Calculated properties

## As7 P1 Sc3 Y5 (R3m, rhombohedral)
DFT (LDA) results
remark: doubtful: it includes the strain energy of another functional's geometry
ΔE_mix vs. R-3m Y5Sc3As8 and R-3m Y5Sc3P8: 4.883 meV/atom

## As4 P4 Sc3 Y5 (C2/m, monoclinic)
optPBE-vdW results
ΔE_mix vs. R-3m Y5Sc3As8 and R-3m Y5Sc3P8: 7.672 meV/atom